DFT results

| formula | space group | method | remark | result |
|---|---|---|---|---|
| Ca2SnSe2S2 | Pbam | PBEsol | doubtful: the gap is so narrow that the bands may be inverted | m$_e$* 0.29 m₀ |
| SnCaP$_2$ | I$\bar{4}$2d, no. 122 | HSE06 | doubtful: the cell is unstable against strain in DFT | elastic constant C$_{11}$ 113.4 GPa; elastic constant C$_{12}$ 44.67 GPa; elastic constant C$_{13}$ 38.87 GPa; elastic constant C$_{33}$ 28.86 GPa; elastic constant C$_{44}$ 22.21 GPa |